CaF2 [P42/mnm] | diffusion Monte Carlo on cohesion (with LDA's fixed nodes, against r2SCAN) | cohesive energy correction ΔE_coh from diffusion quantum Monte Carlo -0.06 eV per atom
Cr3FeN8 [P-6m2] | r2SCAN meta-GGA (remark: the magnetic order is undecided) | largest local moment 2.48 μ_B | μ0M 0.00 T | energy change from FM to the most stable non-FM ordering -1 meV per magnetic atom
dicobalt nitride (Co2N) [Cmmm] | r2SCAN meta-GGA | formation energy per atom 0.18 eV per atom
K8SrCaW4ReO24As [P1] | GW (G0W0@r2SCAN) | calculated band gap 6.12 eV
GaMn3 [Pm-3m] | r2SCAN meta-GGA | G 49 GPa | modulus of elasticity in tension 121 GPa
MoCu2O6 [P-1] | r2SCAN meta-GGA | largest local moment 0.65 μ_B | μ0M 0.00 T | energy change from FM to the most stable non-FM ordering -15 meV per magnetic atom
elemental sulfur (S) [Pnnm], (1 0 0) surface | r2SCAN+D4 | surface energy σ 0.11 J/m²
PdFeSi [Pnma], spin-paired calculation | r2SCAN meta-GGA | formation energy per atom -0.16 eV per atom
CuSrO2 [P6/mmm] | r2SCAN+U | net magnetization μ₀M with unconstrained spin directions 0.00 T | net moment per magnetic atom from an unconstrained noncollinear calculation 0.00 μ_B
Al2InAs3 [Imm2] | HSE06 hybrid DFT | calculated band gap 1.89 eV
Zn3O5C [Cm], spin-paired calculation | r2SCAN+rVV10 | formation energy per atom -1.58 eV per atom
full-Heusler BiAuSr2 | r2SCAN+rVV10 | total magnetic moment per atom 0.00 Bohr magnetons per atom
SnNi3O5 [P-1] | r2SCAN+U+rVV10 | total magnetic moment per atom 0.00 Bohr magnetons per atom
MgMn4Ge3 [Pnma] | r2SCAN meta-GGA | largest local moment 3.64 μ_B | μ0M 0.66 T | spin polarization ratio at the Fermi energy (absolute value) 16 % | energy change from FM to the most stable non-FM ordering -32 meV per magnetic atom
Al2CuFe [P4/mmm] | r2SCAN meta-GGA | calculated density 5.81 g/cm^3 | ΔE vs. competing phases -4 meV per atom | E_coh per atom 4.19 eV per atom | N(EF) 0.27 per eV per atom
RhCo2Fe3 [P4/mmm] | r2SCAN+rVV10 | formation energy per atom -0.21 eV per atom
Co2SiO4 [I-42d] | HSE06 hybrid DFT | largest local moment 2.53 μ_B | μ0M 0.00 T | energy change from FM to the most stable non-FM ordering -15 meV per magnetic atom [experimental value: Co2SiO4 (Pnma): ordered moment = 3.35 μB (single crystal, for Co, Co2 site (4c), neutron diffraction)]
Cs5GeO3N2H3 [P1] | G0W0 with the Bethe-Salpeter equation (from r2SCAN) | energy of the lowest-lying direct excitonic state at the G₀W₀+BSE level 3.69 eV | calculated exciton binding energy included in the optical gap 0.68 eV
AgNi3Fe2O10B2 [P21/c], (0 1 0) surface | r2SCAN+U (remark: may be polar) | surface energy σ 1.14 J/m²
Li2SiTeO6 [R3] | r2SCAN meta-GGA | G 47 GPa | modulus of elasticity in tension 122 GPa
RuCo2Y2 [C2/c] | r2SCAN meta-GGA | formation energy per atom -0.19 eV per atom
Zn3SeS2 [P31] | r2SCAN+rVV10 | formation energy per atom -0.92 eV per atom
CuRhRaH6 [P1] | r2SCAN meta-GGA | total magnetic moment per atom 0.00 Bohr magnetons per atom
ZnBe3LiAs3 [R3m], spin-paired calculation | r2SCAN meta-GGA | calculated band gap 0.37 eV